Calculations on Lu substituting for Y (12-fold site) in Y8Te (P-62m) (1 in 24) with r2SCAN yield an average DOS within approximately ±0.4 eV of the Fermi level of 1.117 states/eV per atom.
With TASK, we obtain for L12 Pt3Ag an average DOS within approximately ±0.4 eV of the Fermi level of 0.786 states/eV per atom.
Calculations on the point defect Zr_i^{0} in rhombohedral ZrP (R3m) (28 atoms/cell) with HSE06 yield an average DOS within approximately ±0.4 eV of the Fermi level of 0.252 states/eV per atom.
With HSE03, we obtain for the point defect H_i^{0} in trigonal BaPdSbO6 (P312) (27 atoms/cell) an average DOS within approximately ±0.4 eV of the Fermi level of 0.434 states/eV per atom.
With HSE06, we obtain for orthorhombic Ru3CoRh2Al6 (Cmmm) an average DOS within approximately ±0.4 eV of the Fermi level of 0.283 states/eV per atom and a mixing enthalpy with respect to P4/mmm RuCoAl2 and P4/mmm RuRhAl2 of 4.986 meV per atom.
Calculations on cubic Cu6CrO8 (Fm-3m) with PBEsol yield an average DOS within approximately ±0.4 eV of the Fermi level of 0.384 states/eV per atom, a spin polarization near E_F of -2.47 % and a max. atomic spin moment m_s of 2.133 Bohr magnetons.
Calculations on tetragonal PtIn5 (I4/mcm) with optPBE-vdW (remark: doubtful) yield an average DOS within approximately ±0.4 eV of the Fermi level of 0.275 states/eV per atom.
Calculations on the point defect H_i^{0} in tetragonal YCu6Ge2 (P4/mmm) (36 atoms/cell) with PBEsol yield an average DOS within approximately ±0.4 eV of the Fermi level of 0.301 states/eV per atom.